DFT results

We ran r2SCAN on the NiSi$_{2}$–CdTe (110) interface and found that its interfacial energy per unit area (γ$_{int}$) is 1.02 J/m2.

When a film of trigonal Hf$_{2}$N$_{2}$S (0001) on trigonal CaZn$_{2}$P$_{2}$ (0001) is calculated with r²SCAN+rVV10, the ideal work of separation is 0.597 J/m2, the minimum atom–atom distance between film and substrate is 2.39 Å and the interfacial dipole is 0.343 eV.

When Cu3Si (P63/mmc) is calculated with r2SCAN, the K$_{0}$ is 165 GPa.

We ran r²SCAN+rVV10 with HSE06 band edges on cubic BaTe (100)/tetragonal BaSe$_{3}$ (100), fit 2 and found that its valence-band edge of the film above that of the substrate is 0.344 eV and its conduction-band edge of the film above that of the substrate is 0.530 eV.

We ran r²SCAN+rVV10 with HSE06 band edges on tetragonal ZnGa$_{2}$Se$_{4}$ (100)/orthorhombic Rh$_{2}$O$_{3}$ (100) and found that its valence-band edge of the film above that of the substrate is 0.619 eV and its conduction-band edge of the film above that of the substrate is 0.484 eV.

We ran r²SCAN+rVV10 with HSE06 band edges on F-43m CdS(110) on R3m BaTiO3(11-20) and found that its valence-band edge of the film above that of the substrate is 1.36 eV and its conduction-band edge of the film above that of the substrate is -0.199 eV.

We ran HSE06+SOC on an InP$_{0.875}$As$_{0.125}$/In$_{0.625}$Ga$_{0.375}$As$_{0.625}$P$_{0.375}$ heterostructure, strained to InP (001) and found that its conduction-band edge of the second layer above that of the first layer is -0.129 eV, its valence-band edge of the first layer above that of the second layer is -0.234 eV, its computed band gap E$_{g}$ of the first layer is 1.23 eV and its computed band gap E$_{g}$ of the second layer is 0.871 eV.

We ran r2SCAN on calcium tungsten nitride (CaWN$_{3}$) (#12) and found that its negative of the reaction energy with solid Cu is 0.00 eV per Cu atom and its mass of Cu taken up in step 1 relative to initial sample mass is 0.0 %.

When intermetallic Sr$_{3}$Al$_{2}$Sn$_{2}$ (#71) (partner: MgO(001)) is calculated with r²SCAN+rVV10, the work of adhesion to the MgO(001) surface from r2SCAN with the rVV10 van der Waals correction is 0.44 J/m2, the wetting ratio W$_{ad}$/2γ with MgO(001) (r²SCAN+rVV10) is 0.44 and the interface energy γ$_{int}$ on MgO(001) from r²SCAN+rVV10 is 1.33 J/m2.

When a film of hexagonal Ru (0001) on rhombohedral Ba$_{3}$P$_{2}$O$_{8}$ (0001) is calculated with r²SCAN+rVV10 (remark: this method failed a lab check: work of separation), the ideal work of separation is 0.601 J/m2.

When orthorhombic MoO$_{3}$ (100)/cubic HfO$_{2}$ (110) is calculated with r²SCAN+rVV10 with HSE06 band edges, the valence-band edge of the film above that of the substrate is -1.89 eV and the conduction-band edge of the film above that of the substrate is -4.12 eV.

When C2/m Al2O3(100) on R-3m KDyS2(0001) is calculated with r²SCAN+rVV10, the ideal work of separation is 0.200 J/m2, the minimum atom–atom distance between film and substrate is 2.90 Å and the interfacial dipole is 0.372 eV.

We ran r2SCAN on the (11-22) face of yttrium germanide (Y$_{5}$Ge$_{3}$) (#193) and found that its vacuum work function is 3.24 eV.

When NSi$_{3}$Ta$_{5}$ (#193) is calculated with r2SCAN, the ΔE$_{f}$ is -0.74 eV per atom.

When an AlSb$_{0.3125}$As$_{0.6875}$/In$_{0.0625}$Al$_{0.9375}$As$_{0.5}$Sb$_{0.5}$ heterostructure, strained to In$_{0.6875}$Al$_{0.3125}$As (001) is calculated with HSE06+SOC, the conduction-band edge of the second layer above that of the first layer is 0.155 eV, the valence-band edge of the first layer above that of the second layer is -0.0451 eV, the computed band gap E$_{g}$ of the first layer is 1.44 eV and the computed band gap E$_{g}$ of the second layer is 1.55 eV.

We ran r²SCAN+rVV10 on a film of cubic LuIr$_{2}$ (111) on hexagonal CdSe (0001)A and found that its minimum atom–atom distance between film and substrate is 2.68 Å.